{"formula": "neutral La atom interacting with a neutral Os atom in vacuum", "case": "lowest electronic state obtained, classical binary collision, repulsive part of the potential only, osmium on lanthanum at rest, incident energy in the lab frame", "xc": "scalar-relativistic r2SCAN", "remark": "not checked against measurements", "nuclear stopping cross-section ε_n at an incident energy of 237 eV [eV Å²]": 615, "nuclear stopping cross-section ε_n at an incident energy of 711 eV [eV Å²]": 1280, "nuclear stopping cross-section ε_n at an incident energy of 2369 eV [eV Å²]": 2560, "nuclear stopping cross-section ε_n at an incident energy of 7108 eV [eV Å²]": 4350}
{"formula": "neutral Ni atom interacting with a neutral I atom in vacuum", "case": "lowest electronic state obtained, classical binary collision, repulsive part of the potential only, iodine on nickel at rest, incident energy in the lab frame", "xc": "scalar-relativistic r2SCAN", "remark": "not checked against measurements", "nuclear stopping cross-section ε_n at an incident energy of 316 eV [eV Å²]": 588, "nuclear stopping cross-section ε_n at an incident energy of 949 eV [eV Å²]": 1140, "nuclear stopping cross-section ε_n at an incident energy of 3162 eV [eV Å²]": 2110, "nuclear stopping cross-section ε_n at an incident energy of 9486 eV [eV Å²]": 3350}